Relaxed structures from a DFT study of these cases:
- the Mo-F pair (Mo on Ru's site and F off-centre on a vacant Ru site) in Ru (P63/mmc); 96-site supercell
- Mo on Ru's site in Ru (P63/mmc); 96-site supercell
- F off-centre on a vacant Ru site in Ru (P63/mmc); 96-site supercell

They can include metastable forms, forms that only their symmetry keeps from distorting, and reference structures, such as a clean host or a free molecule. Many lattices were held, and may come from another functional. Learned potentials proposed many of the starting structures, and made any amorphous part.

A supercell with Mo in place of Ru and F in place of Ru (1 F, 1 Mo and 94 Ru atoms), relaxed in r2SCAN:
96
Lattice="10.8325 0 0 -5.4162 9.3812 0 0 0 12.8055" pbc="T T T"
Mo -0.067 1.602 1.074
Ru 2.776 1.594 1.077
Ru 5.416 1.563 1.069
Ru 8.118 1.569 1.07
Ru -1.362 3.912 1.07
Ru 1.373 3.918 1.053
Ru 4.065 3.905 1.071
Ru 6.776 3.906 1.073
Ru 0.003 6.25 1.073
Ru -2.708 6.255 1.069
Ru 2.707 6.255 1.072
Ru 5.422 6.254 1.071
Ru -4.055 8.525 1.077
Ru -1.355 8.6 1.057
Ru 1.359 8.599 1.073
Ru 4.064 8.579 1.053
Ru 1.367 0.775 3.209
Ru 4.065 0.784 3.199
Ru 6.774 0.78 3.21
Ru 9.478 0.777 3.192
Ru 0.004 3.13 3.192
Ru 2.71 3.124 3.196
Ru 5.421 3.125 3.205
Ru 8.131 3.123 3.206
Ru -1.35 5.47 3.21
Ru 1.358 5.466 3.207
Ru 4.063 5.472 3.205
Ru 6.774 5.47 3.205
Ru -2.708 7.814 3.199
Ru 0 7.818 3.203
Ru 2.715 7.818 3.207
Ru 5.42 7.817 3.196
Ru 0 1.563 5.33
Ru 2.709 1.569 5.344
Ru 5.413 1.562 5.335
Ru 8.127 1.566 5.34
Ru -1.355 3.905 5.34
Ru 4.061 3.907 5.333
Ru 6.77 3.909 5.337
Ru -2.709 6.257 5.335
Ru 0.002 6.256 5.336
Ru 2.707 6.255 5.336
Ru 5.417 6.256 5.333
Ru -4.066 8.596 5.344
Ru -1.357 8.601 5.347
Ru 1.353 8.597 5.336
Ru 1.36 3.906 5.358
Ru 4.067 8.596 5.358
Ru 1.35 0.784 7.489
Ru 4.055 0.788 7.48
Ru 6.763 0.78 7.465
Ru 9.481 0.787 7.474
Ru -0.003 3.122 7.474
Ru 2.707 3.122 7.476
Ru 5.412 3.128 7.469
Ru 8.122 3.129 7.471
Ru -1.356 5.479 7.465
Ru 1.351 5.476 7.474
Ru 4.058 5.475 7.464
Ru 6.767 5.476 7.469
Ru -2.717 7.821 7.48
Ru -0.006 7.821 7.473
Ru 2.703 7.818 7.474
Ru 5.42 7.821 7.476
Ru 0.01 1.558 9.61
Ru 2.683 1.558 9.613
Ru 5.418 1.569 9.596
Ru 8.108 1.573 9.586
Ru -1.371 3.918 9.586
Ru 1.355 3.904 9.609
Ru 4.065 3.917 9.597
Ru 6.766 3.912 9.601
Ru 5.411 6.248 9.597
Ru -2.712 6.25 9.596
Ru -0.003 6.258 9.597
Ru 2.704 6.257 9.599
Ru -4.069 8.624 9.613
Ru -1.364 8.605 9.617
Ru 1.349 8.601 9.597
Ru 4.067 8.601 9.609
Ru 4.102 0.782 11.723
Ru 6.769 0.789 11.739
Ru 9.42 0.779 11.714
Ru 5.416 3.128 11.736
Ru 8.128 3.125 11.734
Ru -0.027 3.179 11.714
Ru 2.734 3.164 11.723
Ru -1.361 5.471 11.739
Ru 1.353 5.473 11.733
Ru 4.065 5.471 11.743
Ru 6.769 5.472 11.736
Ru -2.689 7.783 11.723
Ru 0 7.818 11.737
Ru 2.707 7.818 11.733
Ru 5.397 7.777 11.723
F 1.302 0.812 12.527

A supercell with Mo in place of Ru and F in place of Ru (1 F, 1 Mo and 94 Ru atoms), relaxed in r2SCAN:
96
Lattice="10.8325 0 0 -5.4162 9.3812 0 0 0 12.8055" pbc="T T T"
Mo 0.041 1.54 1.124
Ru 2.706 1.558 1.061
Ru 5.426 1.564 1.061
Ru 8.107 1.57 1.062
Ru -1.369 3.921 1.062
Ru 1.371 3.916 1.076
Ru 4.067 3.912 1.06
Ru 6.774 3.907 1.063
Ru -2.703 6.245 1.061
Ru 5.416 6.248 1.06
Ru 0.002 6.252 1.06
Ru 2.707 6.255 1.064
Ru -4.059 8.604 1.061
Ru -1.364 8.605 1.077
Ru 1.357 8.599 1.06
Ru 4.064 8.581 1.076
Ru 4.105 0.785 3.191
Ru 6.762 0.788 3.208
Ru 9.416 0.78 3.196
Ru 5.415 3.129 3.198
Ru 8.124 3.127 3.201
Ru -0.03 3.182 3.196
Ru 2.728 3.163 3.188
Ru -1.364 5.477 3.208
Ru 1.351 5.474 3.204
Ru 4.065 5.471 3.206
Ru 6.768 5.473 3.198
Ru -2.689 7.779 3.191
Ru -0.001 7.818 3.2
Ru 2.706 7.82 3.204
Ru 5.395 7.783 3.188
F 1.359 0.779 3.933
Ru -0.059 1.598 5.348
Ru 2.756 1.596 5.345
Ru 5.412 1.568 5.342
Ru 1.355 3.908 5.329
Ru 4.06 3.908 5.338
Ru 6.766 3.911 5.34
Ru -2.714 6.255 5.342
Ru -0.002 6.257 5.343
Ru 2.704 6.256 5.342
Ru 5.416 6.257 5.338
Ru -4.066 8.542 5.345
Ru -1.356 8.6 5.324
Ru 1.35 8.6 5.343
Ru 4.063 8.599 5.329
Ru 8.117 1.574 5.35
Ru -1.367 3.911 5.35
Ru 1.352 0.783 7.469
Ru 4.063 0.786 7.461
Ru 6.767 0.78 7.474
Ru 9.479 0.786 7.467
Ru -0.003 3.124 7.467
Ru 2.711 3.125 7.466
Ru 5.417 3.129 7.475
Ru 8.122 3.128 7.477
Ru -1.354 5.476 7.474
Ru 1.354 5.472 7.469
Ru 4.062 5.473 7.474
Ru 6.769 5.471 7.475
Ru -2.711 7.815 7.461
Ru -0.003 7.82 7.472
Ru 2.709 7.818 7.469
Ru 5.42 7.816 7.466
Ru 0.001 1.563 9.618
Ru 2.714 1.567 9.594
Ru 5.417 1.562 9.602
Ru 8.131 1.564 9.6
Ru -1.352 3.903 9.6
Ru 1.361 3.905 9.603
Ru 4.063 3.906 9.604
Ru 6.773 3.907 9.608
Ru -2.706 6.254 9.602
Ru 0.005 6.254 9.602
Ru 2.71 6.253 9.601
Ru 5.419 6.255 9.604
Ru -4.063 8.592 9.594
Ru -1.353 8.599 9.613
Ru 1.357 8.596 9.602
Ru 4.069 8.596 9.603
Ru 1.366 0.775 11.733
Ru 4.063 0.783 11.737
Ru 6.776 0.778 11.73
Ru 2.71 3.117 11.747
Ru 5.419 3.123 11.739
Ru 8.134 3.122 11.741
Ru -1.348 5.469 11.73
Ru 1.358 5.468 11.737
Ru 4.063 5.472 11.734
Ru 6.775 5.472 11.739
Ru -2.709 7.817 11.737
Ru 0.003 7.816 11.741
Ru 2.714 7.816 11.737
Ru 5.426 7.821 11.747
Ru 9.485 0.784 11.757
Ru 0.002 3.12 11.757

A supercell with Mo in place of Ru and F in place of Ru (1 F, 1 Mo and 94 Ru atoms), relaxed in r2SCAN:
96
Lattice="10.8325 0 0 -5.4162 9.3812 0 0 0 12.8055" pbc="T T T"
Ru 8.107 1.514 1.056
Mo 0.005 1.561 1.075
Ru 2.72 1.569 1.063
Ru 5.417 1.563 1.08
Ru -1.32 3.948 1.056
Ru 1.363 3.922 1.065
Ru 4.06 3.91 1.065
Ru 6.725 3.935 1.058
Ru -2.707 6.254 1.08
Ru 0 6.251 1.064
Ru 2.706 6.256 1.061
Ru 5.414 6.256 1.065
Ru -4.061 8.587 1.063
Ru -1.358 8.602 1.062
Ru 1.356 8.601 1.064
Ru 4.056 8.586 1.065
F 8.128 3.125 2.482
Ru 6.753 0.743 3.217
Ru 9.492 0.735 3.221
Ru 1.361 0.778 3.207
Ru 4.062 0.781 3.206
Ru 0.047 3.138 3.221
Ru 2.704 3.132 3.198
Ru 5.373 3.129 3.214
Ru -1.329 5.507 3.217
Ru 1.356 5.473 3.208
Ru 4.06 5.474 3.205
Ru 6.747 5.509 3.214
Ru -2.708 7.818 3.206
Ru 0.004 7.815 3.197
Ru 2.708 7.816 3.208
Ru 5.41 7.819 3.198
Ru -0.006 1.567 5.317
Ru 2.711 1.566 5.348
Ru 5.425 1.567 5.325
Ru 8.122 1.588 5.335
Ru -1.376 3.899 5.335
Ru 1.367 3.91 5.35
Ru 4.057 3.911 5.342
Ru 6.791 3.897 5.33
Ru -2.707 6.245 5.325
Ru 0.006 6.26 5.344
Ru 2.71 6.253 5.343
Ru 5.412 6.258 5.342
Ru -4.063 8.596 5.348
Ru -1.353 8.599 5.342
Ru 1.352 8.591 5.344
Ru 4.067 8.587 5.35
Ru 1.353 0.783 7.468
Ru 4.068 0.781 7.467
Ru 6.776 0.783 7.462
Ru 9.474 0.783 7.463
Ru -0.004 3.131 7.463
Ru 2.709 3.125 7.474
Ru 5.422 3.132 7.463
Ru 8.126 3.126 7.453
Ru -1.352 5.467 7.462
Ru 1.353 5.473 7.471
Ru 4.065 5.471 7.47
Ru 6.769 5.465 7.463
Ru -2.705 7.813 7.467
Ru -0.002 7.819 7.476
Ru 2.707 7.818 7.471
Ru 5.419 7.818 7.474
Ru -0.003 1.565 9.601
Ru 2.71 1.567 9.599
Ru 5.419 1.566 9.593
Ru 8.122 1.567 9.597
Ru -1.359 3.909 9.597
Ru 1.356 3.907 9.601
Ru 4.066 3.908 9.606
Ru 6.77 3.909 9.603
Ru -2.709 6.251 9.593
Ru -0.004 6.253 9.605
Ru 2.709 6.253 9.6
Ru 5.419 6.252 9.606
Ru -4.064 8.596 9.599
Ru -1.355 8.6 9.604
Ru 1.353 8.603 9.605
Ru 4.065 8.599 9.601
Ru 1.357 0.78 11.734
Ru 4.064 0.784 11.734
Ru 6.773 0.78 11.744
Ru 9.465 0.775 11.743
Ru -0.001 3.142 11.743
Ru 2.705 3.126 11.734
Ru 5.417 3.131 11.747
Ru 8.126 3.126 11.731
Ru -1.351 5.471 11.744
Ru 1.354 5.474 11.73
Ru 4.059 5.474 11.735
Ru 6.767 5.47 11.747
Ru -2.709 7.814 11.734
Ru -0.001 7.819 11.734
Ru 2.707 7.817 11.73
Ru 5.416 7.821 11.734

A supercell with Mo in place of Ru and F in place of Ru (1 F, 1 Mo and 94 Ru atoms), relaxed in r2SCAN:
96
Lattice="10.8325 0 0 -5.4162 9.3812 0 0 0 12.8055" pbc="T T T"
Mo 0 1.564 1.053
Ru 2.721 1.564 1.075
Ru 5.416 1.562 1.063
Ru 8.112 1.564 1.075
Ru -1.361 3.92 1.075
Ru 1.361 3.92 1.075
Ru 4.057 3.906 1.064
Ru 6.775 3.906 1.064
Ru -2.707 6.255 1.063
Ru 0 6.253 1.062
Ru 2.707 6.255 1.063
Ru 5.416 6.26 1.064
Ru -4.056 8.588 1.075
Ru -1.355 8.6 1.062
Ru 1.355 8.6 1.062
Ru 4.056 8.588 1.075
Ru 1.408 0.75 3.194
Ru 4.061 0.778 3.202
Ru 6.772 0.778 3.202
Ru 9.424 0.75 3.194
Ru 2.706 3.126 3.213
Ru 5.416 3.128 3.195
Ru 8.126 3.126 3.213
Ru 0 3.19 3.194
Ru -1.35 5.473 3.202
Ru 1.35 5.473 3.202
Ru 4.063 5.472 3.195
Ru 6.77 5.472 3.195
Ru -2.706 7.821 3.202
Ru 0 7.818 3.196
Ru 2.706 7.821 3.202
Ru 5.416 7.82 3.213
F 0 1.564 4.59
Ru 5.416 1.559 5.333
Ru 4.064 3.91 5.337
Ru 6.769 3.91 5.337
Ru -2.704 6.257 5.333
Ru 0 6.255 5.34
Ru 2.704 6.257 5.333
Ru 5.416 6.252 5.337
Ru -1.353 8.599 5.34
Ru 1.353 8.599 5.34
Ru 2.753 1.565 5.355
Ru 8.079 1.565 5.355
Ru -1.378 3.947 5.355
Ru 1.378 3.947 5.355
Ru -4.04 8.56 5.355
Ru 4.04 8.56 5.355
Ru 1.335 0.793 7.466
Ru 4.072 0.778 7.476
Ru 6.761 0.778 7.476
Ru 9.497 0.793 7.466
Ru 0 3.106 7.466
Ru 2.702 3.123 7.458
Ru 5.416 3.128 7.475
Ru 8.131 3.123 7.458
Ru -1.356 5.482 7.476
Ru 1.356 5.482 7.476
Ru 4.063 5.472 7.475
Ru 6.77 5.472 7.475
Ru -2.7 7.811 7.476
Ru 0 7.818 7.474
Ru 2.7 7.811 7.476
Ru 5.416 7.825 7.458
Ru 0 1.564 9.595
Ru 2.706 1.564 9.592
Ru 5.416 1.567 9.608
Ru 8.126 1.564 9.592
Ru -1.353 3.907 9.592
Ru 1.353 3.907 9.592
Ru 4.061 3.908 9.602
Ru 6.771 3.908 9.602
Ru -2.711 6.253 9.608
Ru 0 6.253 9.603
Ru 2.711 6.253 9.608
Ru 5.416 6.255 9.602
Ru -4.063 8.601 9.592
Ru -1.355 8.6 9.603
Ru 1.355 8.6 9.603
Ru 4.063 8.601 9.592
Ru 1.364 0.776 11.733
Ru 4.059 0.783 11.737
Ru 6.774 0.783 11.737
Ru 9.468 0.776 11.733
Ru 0 3.139 11.733
Ru 2.703 3.124 11.727
Ru 5.416 3.128 11.741
Ru 8.129 3.124 11.727
Ru -1.353 5.469 11.737
Ru 1.353 5.469 11.737
Ru 4.063 5.472 11.741
Ru 6.77 5.472 11.741
Ru -2.711 7.82 11.737
Ru 0 7.818 11.735
Ru 2.711 7.82 11.737
Ru 5.416 7.823 11.727

A supercell with Mo in place of Ru and F in place of Ru (1 F, 1 Mo and 94 Ru atoms), relaxed in r2SCAN:
96
Lattice="10.8325 0 0 -5.4162 9.3812 0 0 0 12.8055" pbc="T T T"
F 4.638 9.029 0.963
Mo -0.049 1.606 1.07
Ru 2.704 1.577 1.068
Ru 5.397 1.56 1.067
Ru 8.062 1.614 1.07
Ru -1.36 3.917 1.068
Ru 1.385 3.942 1.068
Ru 4.054 3.905 1.067
Ru 6.776 3.919 1.067
Ru 5.425 6.218 1.069
Ru -2.706 6.262 1.068
Ru -0.004 6.254 1.068
Ru 2.713 6.28 1.067
Ru -4.016 8.546 1.068
Ru -1.358 8.596 1.068
Ru 1.368 8.602 1.067
Ru 1.346 0.765 3.196
Ru 4.051 0.785 3.207
Ru 6.77 0.78 3.192
Ru 9.434 0.781 3.249
Ru 0.009 3.137 3.196
Ru 2.703 3.124 3.203
Ru 5.414 3.128 3.206
Ru 8.121 3.133 3.207
Ru -1.355 5.47 3.208
Ru 1.353 5.475 3.205
Ru 4.06 5.481 3.188
Ru 6.772 5.474 3.207
Ru -2.697 7.817 3.213
Ru -0.003 7.82 3.201
Ru 2.735 7.835 3.21
Ru 5.405 7.798 3.24
Ru 0 1.566 5.328
Ru 2.703 1.566 5.346
Ru 5.416 1.564 5.336
Ru 8.125 1.569 5.333
Ru -1.355 3.908 5.342
Ru 1.359 3.908 5.345
Ru 4.063 3.911 5.334
Ru 6.768 3.909 5.34
Ru -2.706 6.254 5.335
Ru 0.002 6.256 5.332
Ru 2.706 6.257 5.329
Ru 5.418 6.256 5.329
Ru -4.062 8.594 5.342
Ru -1.351 8.6 5.341
Ru 1.356 8.596 5.331
Ru 4.062 8.591 5.344
Ru 1.35 0.78 7.47
Ru 4.066 0.782 7.47
Ru 6.772 0.78 7.468
Ru 9.479 0.784 7.471
Ru 0.001 3.124 7.471
Ru 2.71 3.127 7.47
Ru 5.419 3.128 7.47
Ru 8.124 3.126 7.471
Ru -1.351 5.475 7.47
Ru 1.355 5.475 7.469
Ru 4.063 5.474 7.468
Ru 6.77 5.47 7.471
Ru -2.704 7.814 7.47
Ru 0.003 7.815 7.469
Ru 2.705 7.815 7.469
Ru 5.421 7.815 7.469
Ru 0 1.564 9.612
Ru 2.706 1.565 9.592
Ru 5.418 1.562 9.603
Ru 8.129 1.566 9.616
Ru -1.353 3.908 9.6
Ru 1.36 3.907 9.595
Ru 4.064 3.911 9.606
Ru 6.77 3.907 9.601
Ru -2.704 6.253 9.604
Ru 0.003 6.254 9.606
Ru 2.708 6.254 9.608
Ru 5.42 6.255 9.614
Ru -4.06 8.593 9.597
Ru -1.349 8.6 9.598
Ru 1.356 8.596 9.608
Ru 4.063 8.588 9.59
Ru 1.355 0.767 11.742
Ru 4.052 0.784 11.733
Ru 6.768 0.778 11.747
Ru 9.433 0.775 11.702
Ru 0.01 3.137 11.744
Ru 2.704 3.122 11.736
Ru 5.414 3.126 11.735
Ru 8.124 3.132 11.734
Ru -1.353 5.469 11.733
Ru 1.355 5.473 11.735
Ru 6.774 5.473 11.733
Ru -2.693 7.815 11.724
Ru -0.002 7.819 11.739
Ru 2.726 7.826 11.719
Ru 5.407 7.788 11.695
Ru 4.061 5.479 11.751
